DFT results

According to r2SCAN + transition-state theory, interstitial hydrogen in amorphous indium gallium magnesium oxide (In:Ga:Mg = 1:1:1) (154-atom supercell, sample 5) (remark: a learned potential made the glass; the activation energy is too high, to judge by measurements on In-Ga-Zn oxides) has a log10 of the defect's diffusivity in cm²/s (charge +1, at 100 °C) of -24.4, a log10 of the defect's diffusivity in cm²/s (charge +1, at 200 °C) of -19.2, a log10 of the defect's diffusivity in cm²/s (charge +1, at 300 °C) of -15.8 and a log10 of the defect's diffusivity in cm²/s (charge +1, at 400 °C) of -13.5. According to DD-PBE0 + transition-state theory with r2SCAN prefactors, oxygen vacancy in amorphous indium–zinc oxide (In:Zn atomic ratio 2:1) (168-atom supercell, sample 3) (remark: a learned potential made the glass; not checked against measurements; corrected for the glass's own relaxation; a lower path may be missing) has a log10 of the defect's diffusivity in cm²/s (charge +2, at 100 °C) of -17.2, a log10 of the defect's diffusivity in cm²/s (charge +2, at 200 °C) of -13.7, a log10 of the defect's diffusivity in cm²/s (charge +2, at 300 °C) of -11.4 and a log10 of the defect's diffusivity in cm²/s (charge +2, at 400 °C) of -9.9. According to HISS + transition-state theory with r2SCAN prefactors, interstitial H in amorphous Ga-Zn oxide (Ga:Zn = 1:5) (150-atom sample no. 7) (remark: a learned potential made the glass; the activation energy is too high, to judge by measurements) has a log10 of the defect's diffusivity in cm²/s (at 200 °C, Fermi level at the conduction band minimum, with trapping at charge -1) of -17.0. According to HISS + transition-state theory with r2SCAN prefactors, interstitial H in amorphous In-Hf-Zn oxide (In:Hf:Zn = 3:1:2) (145-atom sample no. 5) (remark: a learned potential made the glass; the activation energy is too high, to judge by measurements on In-Ga-Zn oxides) has a log10 of the defect's diffusivity in cm²/s (charge +1, at 100 °C) of -19.0, a log10 of the defect's diffusivity in cm²/s (charge +1, at 200 °C) of -15.3, a log10 of the defect's diffusivity in cm²/s (charge +1, at 300 °C) of -12.9 and a log10 of the defect's diffusivity in cm²/s (charge +1, at 400 °C) of -11.3. According to r2SCAN + transition-state theory, a-In-Ga-O (In:Ga = 2:1) containing an H_i defect (180-atom supercell, sample 1) (remark: a learned potential made the glass; the activation energy is too high, to judge by measurements) has a log10 of the defect's diffusivity in cm²/s (charge +1, at 100 °C) of -18.9 and a log10 of the defect's diffusivity in cm²/s (charge +1, at 200 °C) of -15.3. According to HISS + transition-state theory with r2SCAN prefactors, interstitial hydrogen in amorphous indium gallium zinc oxide (In:Ga:Zn = 1:4:1) (averaged over samples) (remark: a learned potential made the glass; the activation energy is too high, to judge by measurements) has a log10 of the defect's diffusivity in cm²/s (at 100 °C, Fermi level at the conduction band minimum, with trapping at charge -1) of -23.8, a log10 of the defect's diffusivity in cm²/s (at 200 °C, Fermi level at the conduction band minimum, with trapping at charge -1) of -19.0 and a log10 of the defect's diffusivity in cm²/s (at 300 °C, Fermi level at the conduction band minimum, with trapping at charge -1) of -15.9.